DFT results

crystal & symmetry & case & method & remark & mean transverse strain [%] \\
\hline
AlHfN$_3$Ti$_3$ & P$\bar{3}$m1 & +1% uniaxial strain along [0001] & LDA & - & -0.222 \\
Ba2FeSnO6 & P4/mmm & -2.25% uniaxial strain along [001] & PBEsol & - & 0.605 \\
O$_6$Pb$_2$TaTi & P4/mmm & +0.8% uniaxial strain along [110] & PBE & - & -0.296 \\
AgNO3 & R3c & -1% uniaxial strain along [0001] & PBEsol & - & 0.306 \\
ordered InP$_{0.5}$As$_{0.5}$ & P$\bar{4}$m2 & -1% uniaxial strain along [001] & PBEsol & - & 0.364 \\
delta-molybdenum mononitride & P6$_3$mc & +2% uniaxial strain along [0001] & PBE & - & -0.571 \\
CdCu$_2$Se$_4$Si & I$\bar{4}$ & +1.5% uniaxial strain along [001] & PBEsol & - & -0.598 \\
BaHf$_2$O$_6$Sr & P4/mmm & +2.4% uniaxial strain along [110] & PBEsol & - & -0.548 \\
tetragonal BaTiO3 & P4mm & +2.4% uniaxial strain along [110] & PBEsol & - & -0.753 \\
FeLi$_2$Ni$_3$O$_8$ & R$\bar{3}$m & +1.5% uniaxial strain along [0001] & PBEsol & doubtful & -0.418 \\
ordered Ge$_{0.125}$Si$_{0.875}$C & P3m1 & -1.5% uniaxial strain along [0001] & PBE & - & 0.140 \\
Al$_4$Co & I4/m & +0.8% uniaxial strain along [001] & PBEsol & - & -0.235 \\
CdPbSeTe & R3m & +1.5% uniaxial strain along [11-20] & r²SCAN & - & -0.493 \\
Hf5C2N3 & I4/mmm & +2.4% uniaxial strain along [001] & PBEsol & - & -0.336 \\
NbS$_7$SeW$_3$ & P3m1 & -1% uniaxial strain along [1-100] & PBE+D3(BJ) & - & 0.166 \\
S$_4$SnV & P$\bar{3}$m1 & -1% uniaxial strain along [1-100] & PBE+D3(BJ) & - & 0.284 \\
ordered CdS$_{0.5}$Se$_{0.5}$ & P3m1 & +1% uniaxial strain along [11-20] & PBEsol & - & -0.366 \\
SnSi5C6 & P3m1 & -3% uniaxial strain along [0001] & PBEsol & - & 0.404 \\
4H-metallic silver & - & +1.5% uniaxial strain along [1-100] & PBEsol & - & -0.504 \\
wurtzite CdS & P63mc & -2% uniaxial strain along [11-20] & PBEsol & - & 0.713 \\
GeMg$_4$O$_8$Si & P3m1 & -0.8% uniaxial strain along [0001] & PBEsol & - & 0.214 \\
Ge$_2$Ir$_3$La & P6/mmm & +1.5% uniaxial strain along [1-100] & PBEsol & - & -0.337 \\
rhombohedral silver bismuth diselenide & - & +1.5% uniaxial strain along [0001] & PBE & - & -0.478 \\
Co$_3$PtS$_2$Sn & R$\bar{3}$m & +1.6% uniaxial strain along [0001] & PBEsol & - & -0.480 \\